Computed values

| Crystal | Symmetry | Theory | Result | measured |
|---|---|---|---|---|
| TaGa2 | I4/mmm | DFT (r2SCAN) | density 10.99 g/cm³; energy above competing phases 294 meV/atom; cohesive energy 4.51 eV/atom; states at Fermi level 0.64 per eV per atom | - |
| AlTaO4 | P2/c | DFT (r2SCAN) | density 7.50 g/cm³; energy above competing phases 9 meV/atom; cohesive energy 7.02 eV/atom | AlTaO4 (alumotantite, Pbcn): density = 7.47 g/cm³ |
| Sn2Nb2O7 | P2_1 | r2SCAN+rVV10 | density 5.84 g/cm³; cohesive energy 6.01 eV/atom | - |
| Co2WAl | Fm-3m | DFT (r2SCAN) | density 10.83 g/cm³; energy above competing phases 75 meV/atom; cohesive energy 5.45 eV/atom; states at Fermi level 0.44 per eV per atom | - |